formula; space group; functional; N(E_F) [per eV per atom]
TaAl; Cmmm; r²SCAN; 0.33